r2SCAN+rVV10 gives bis(ethylbenzene)molybdenum adsorbed on a full inhibitor layer of acetic acid (bound by AcOH → C2H3O2* + ½ H2; 5.6 per nm²) on clean (100)-oriented TiN surface (A = 1.78 nm² per cell) a nearest-neighbour distance from the molecule's Mo to inhibitor H of 3.18 Å, an elevation of the precursor's Mo above the highest non-hydrogen atom of the undisturbed layer of 3.0 Å and a net Bader charge on the adsorbed molecule of 0.07 e.

r2SCAN+rVV10 gives MoCl5 adsorbed on a full inhibitor layer of methanethiol (bound by MeSH → CH3S* + ½ H2; 8.1 per nm²) on bare W(110) (1.48 nm² cell) (remark: the adsorbed precursor is ionized, so this holds only at about one per cell) a nearest-neighbour distance from the molecule's Mo to inhibitor H of 2.87 Å, an elevation of the precursor's Mo above the highest non-hydrogen atom of the undisturbed layer of 2.9 Å and a net Bader charge on the adsorbed molecule of -0.92 e.

r2SCAN+rVV10 gives MoCl5 adsorbed on a full inhibitor layer of ethanol (bound by EtOH → C2H5O* + ½ H2; 5.9 per nm²) on bare Mo(110) (1.54 nm² cell) (remark: the adsorbed precursor is ionized, so this holds only at about one per cell) a nearest-neighbour distance from the molecule's Mo to inhibitor H of 2.81 Å, an elevation of the precursor's Mo above the highest non-hydrogen atom of the undisturbed layer of 2.4 Å and a net Bader charge on the adsorbed molecule of -0.90 e.